Computed values

r2SCAN meta-GGA predicts that Mg4VO5 (I4/m) has a maximum local magnetic moment of 2.17 μB, a magnetization of 0.00 T and an energy advantage of parallel spin alignment over the best alternative arrangement of -52 meV per magnetic atom.
DFT (PBE) gives LaUSi2Te6 (P2/c) a maximum local magnetic moment of 2.53 μB, a magnetization of 0.00 T, a Fermi-level spin polarization magnitude of 0.0 % and an energy advantage of parallel spin alignment over the best alternative arrangement of -2 meV per magnetic atom.
r2SCAN meta-GGA gives CsFe(OH)F$_3$ (Pnma) a maximum local magnetic moment of 3.91 μB, a magnetization of 0.00 T and an energy advantage of parallel spin alignment over the best alternative arrangement of -142 meV per magnetic atom.
r²SCAN+U gives KAgFe$_2$O$_4$ (P$\bar{3}$m1) a maximum local magnetic moment of 4.02 μB, a magnetization of 0.00 T and an energy advantage of parallel spin alignment over the best alternative arrangement of -2 meV per magnetic atom.